{"formula": "Cd2Hg2ZnSe3S2", "sg": "Cm", "case": "-1% biaxial strain in the (100) plane", "xc": "HSE", "maximum first-shell Hg–neighbour separation r_max [Å]": 2.660, "(100) out-of-plane strain [%]": 1.009}
{"formula": "Zn2HgTe3", "sg": "P1", "case": "-2.4% uniaxial strain along [001]", "xc": "r²SCAN", "maximum first-shell Hg–neighbour separation r_max [Å]": 3.249, "⟨ε_⊥⟩ [%]": 0.917}
{"formula": "triclinic C16H10HgN4O2", "sg": "P-1", "case": "at 4 GPa", "xc": "r2SCAN+D3(BJ)", "maximum first-shell Hg–neighbour separation r_max [Å]": 2.036, "volume change [%]": -14.06}
{"formula": "monoclinic Cd2HgS2Te", "sg": "Cm", "case": "at 1 GPa", "xc": "HSE", "maximum first-shell Hg–neighbour separation r_max [Å]": 2.791, "volume change [%]": -1.846}
{"formula": "triclinic ordered HgTe0.5S0.5", "sg": "P1", "xc": "GGA-PBEsol", "maximum first-shell Hg–neighbour separation r_max [Å]": 3.108}
{"formula": "triclinic ordered Cu2HgSi0.5Ge0.5S2Se2", "sg": "P1", "xc": "HSE", "maximum first-shell Hg–neighbour separation r_max [Å]": 2.666}
{"formula": "orthorhombic ordered Cd0.5Hg0.5S", "sg": "Pna21", "case": "+0.75% biaxial strain in the (001) plane", "xc": "HSE", "maximum first-shell Hg–neighbour separation r_max [Å]": 2.577, "(001) out-of-plane strain [%]": -0.654}
{"formula": "Hf3CdHg2Ga6", "sg": "C2/m", "case": "at 12 GPa", "xc": "r²SCAN", "maximum first-shell Hg–neighbour separation r_max [Å]": 2.927, "volume change [%]": -8.534}
{"formula": "triclinic AgAu3Hg4S4", "sg": "P-1", "case": "-1.5% biaxial strain in the (100) plane", "xc": "HSE", "maximum first-shell Hg–neighbour separation r_max [Å]": 2.620, "(100) out-of-plane strain [%]": 1.245}
{"formula": "triclinic Cl4GaHg", "sg": "P-1", "xc": "HSE06+D3", "maximum first-shell Hg–neighbour separation r_max [Å]": 2.574}
{"formula": "BeZnHg3Te5", "sg": "Pm", "case": "-3% biaxial strain in the (001) plane", "xc": "HSE", "maximum first-shell Hg–neighbour separation r_max [Å]": 2.800, "(001) out-of-plane strain [%]": 2.096}
{"formula": "orthorhombic ordered Hg0.5Zn0.5Se0.5Te0.5", "sg": "Pmn21", "case": "-0.5% uniaxial strain along [100]", "xc": "r²SCAN", "maximum first-shell Hg–neighbour separation r_max [Å]": 2.811, "⟨ε_⊥⟩ [%]": 0.158}